Simulation summary

* TaZrMo$_2$P$_4$ (space group Pmm2): PET-OMAD-S (machine-learned potential) isotropic shear modulus μ (Hill approximation) 109.0 GPa, Young's modulus (Voigt–Reuss–Hill average) 274.1 GPa, polycrystalline Poisson's ratio ν (Hill average) 0.257, polycrystalline P-wave velocity 6.473 km/s, speed of sound (shear waves, polycrystal) 3.704 km/s, Debye temperature Θ$_D$ from the average sound velocity 493.0 K
* Al$_2$SbBi (space group P-4m2): r²SCAN isotropic shear modulus μ (Hill approximation) 29.37 GPa, Young's modulus (Voigt–Reuss–Hill average) 73.76 GPa, C$_{11}$ 95.00 GPa, C$_{12}$ 19.38 GPa, C$_{13}$ 36.59 GPa